Computed values

Crystal  Space group  Theory  Density of states within about 0.4 eV of the Fermi level [states/eV per atom]
Nb16MoRh15  I4/mmm  GGA-PBEsol  0.887